Computed values

Crystal; Symmetry; System; Theory; Surface energy [J/m2]
Nb5Si3B(21-30) surface; P63/mcm; -; DFT-PBEsol; 2.67
Ti7Ta8CoC16(013) surface; P-1; treated as non-magnetic; DFT-r2SCAN; 1.66
vanadium hemicarbide (V2C); P-3m1; (01-11) surface plane; DFT-r2SCAN; 2.65
YFe2GaC; Cmcm; (100) surface; DFT-r2SCAN; 2.00
Zr2Au3; P4/nmm; (112) surface; r²SCAN+rVV10; 1.85
YNiP(10-14) surface; P63/mmc; treated as non-magnetic; DFT-r2SCAN; 1.44
V2IrB2; Pnnm; (210) surface; DFT-PBEsol; 3.47
Co3Al2Si(10-12) surface; P-3m1; -; DFT-r2SCAN; 2.08
Y18Cu6GeSi5S42(11-20) surface; R3; -; DFT-r2SCAN; 0.69
CdTi3N2(10-12) surface; P63/mmc; -; DFT-r2SCAN; 1.86
Na2ReO3(10-10) surface; P63/mcm; -; DFT-r2SCAN; 0.59
CsMo3S3; P63/m; (31-40) surface; DFT-r2SCAN; 0.25
ZrSeS; P3m1; (01-13) surface; r²SCAN+D4; 0.42
AgHg2BSe4(102) surface; I-4; -; r²SCAN+rVV10; 0.31
MnRh2O4(331) surface; Fd-3m; -; r²SCAN+U; 1.80
Hg8Cd3FeTe12(010) surface; P1; -; r²SCAN+rVV10; 0.28
ScCoGe; Pnma; (101) surface, no spin; DFT-r2SCAN; 1.45
Th2S3-type titanium sesquioxide(100) surface; -; -; DFT-r2SCAN; 1.70
Sc(NH3)Cl3(112) surface; P-1; -; DFT-r2SCAN; 0.12
Cu5Ge(11-20) surface; R32; -; DFT-PBEsol; 1.30
Ba3PdZn2(101) surface; Pnma; -; DFT-r2SCAN; 0.31
Fe7Os(100) surface; Im-3m; -; DFT-r2SCAN; 2.60
Th5PSe4(201) surface; C2/m; -; DFT-r2SCAN; 0.90
Fe5Ni2ZnSb16(100) surface; P2/m; -; DFT-r2SCAN; 0.78
NaLa2Rh3PdGe3(112) surface; P-4m2; -; DFT-r2SCAN; 0.89
ErIrSi(102) surface; Pnma; -; DFT-r2SCAN; 1.73
TiMn8Ni9Al18(010) surface; C2/m; -; DFT-r2SCAN; 1.75
Ca3Ir4Ge4(321) surface; I-43m; -; DFT-r2SCAN; 1.38
Mn3FeCo4(110) surface; P4/mmm; -; DFT-r2SCAN; 2.50
Mg8GaSb7F40; P1; (111) surface; DFT-r2SCAN; 0.43
Ta2VOs(331) surface; Fm-3m; -; DFT-r2SCAN; 3.02
CuAgBe4(111) surface; F-43m; -; DFT-r2SCAN; 2.15